Computed values

When CoO (Fm-3m) is measured, the ordered moment is 3.8 μB (NaCl type, for Co, extrapolated to 0 K). rock-salt CoO (Fm-3m) was studied in AM05, where its near-Fermi-level density of states (DOS, window half-width ≈ 0.4 eV) equals 1.496 states/eV per atom, its spin polarisation in the vicinity of the Fermi level equals -73.15 % and its maximum local spin moment equals 2.419 μB. Within PBEsol, a neutral Ga_{Hf} center in GaHf2Mn3 (R-3m) (periodic cell with 24 atoms) is found to have a near-Fermi-level density of states (DOS, window half-width ≈ 0.4 eV) of 1.059 states/eV per atom. Within rev-vdW-DF2, a neutral Ge-on-Si antisite (next to 3 Ge, 3 Mo, 2 Si and 2 W) in WMoGe2Si2 (Amm2) (36-atom cell) is found to have a near-Fermi-level density of states (DOS, window half-width ≈ 0.4 eV) of 0.192 states/eV per atom. Within HSE06, a Cd_{In} center (site 4 of 5) in Ag9In5 (P3m1) (doped with 20% cadmium) is found to have a near-Fermi-level density of states (DOS, window half-width ≈ 0.4 eV) of 0.273 states/eV per atom. Within vdW-DF-cx, a Mn_{Ir} center in Ca5Ir3O12 (P-62m) (1 in every 6 substituted) (remark: doubtful: the cells may be in different spin or electronic states, so their differences needn't come from the stated change) is found to have a near-Fermi-level density of states (DOS, window half-width ≈ 0.4 eV) of 0.477 states/eV per atom. P substituting for N (site 5 of 5) in Hf6Zr2CN7 (Pmmm) (1 in 14) was studied in TASK, where its near-Fermi-level density of states (DOS, window half-width ≈ 0.4 eV) equals 0.258 states/eV per atom. Within HSE06, InNi2Sn (Pmm2) is found to have a near-Fermi-level density of states (DOS, window half-width ≈ 0.4 eV) of 0.352 states/eV per atom. Within PBEsol, EuIrAl4Si2 (P4/mmm) is found to have a near-Fermi-level density of states (DOS, window half-width ≈ 0.4 eV) of 0.562 states/eV per atom, a spin polarisation in the vicinity of the Fermi level of 54.65 % and a maximum local spin moment of 6.732 μB. NbScSi (I4/mmm) was studied in r2SCAN+rVV10, where its near-Fermi-level density of states (DOS, window half-width ≈ 0.4 eV) equals 0.840 states/eV per atom. Fe4PdPtB4 (P4/m) was studied in PBEsol, where its near-Fermi-level density of states (DOS, window half-width ≈ 0.4 eV) equals 0.723 states/eV per atom, its spin polarisation in the vicinity of the Fermi level equals -27.93 %, its GH equals 96.30 GPa, its Young's modulus (Voigt–Reuss–Hill average) equals 256.8 GPa, its largest normal-mode wavenumber at the simulation cell's Brillouin-zone center equals 687.9 cm^-1 and its maximum local spin moment equals 1.833 μB. 1T-Te2Zr was studied in r2SCAN+D3(BJ), where its near-Fermi-level density of states (DOS, window half-width ≈ 0.4 eV) equals 0.235 states/eV per atom. Within HISS, Al substituting for Ga in Ti4GaSn (P-6m2) (1 in 6) is found to have a near-Fermi-level density of states (DOS, window half-width ≈ 0.4 eV) of 0.450 states/eV per atom. A neutral Sc-on-Se antisite (next to 1 Ca and 5 Sc) in CaScSe2 (P4/nmm) (32-atom cell) was studied in WC, where its near-Fermi-level density of states (DOS, window half-width ≈ 0.4 eV) equals 0.498 states/eV per atom. HfN5Ti5 (C2/m) was studied in PBEsol, where its near-Fermi-level density of states (DOS, window half-width ≈ 0.4 eV) equals 0.464 states/eV per atom, its GH equals 147.8 GPa, its Young's modulus (Voigt–Reuss–Hill average) equals 370.5 GPa and its isotropic Poisson ratio (VRH) equals 0.254. A neutral V_{Te} center (next to 2 Ti and 1 Zr) in a sheet of MoTe8Ti2Zr (periodic cell with 24 atoms) was studied in PBEsol (remark: not the ground state), where its near-Fermi-level density of states (DOS, window half-width ≈ 0.4 eV) equals 0.522 states/eV per atom, its spin polarisation in the vicinity of the Fermi level equals 1.43 %, its net spin magnetisation per cell equals 0.187 μB and its maximum local spin moment equals 0.057 μB. Hf6PSi2 (P31m) was studied in r2SCAN, where its near-Fermi-level density of states (DOS, window half-width ≈ 0.4 eV) equals 0.325 states/eV per atom.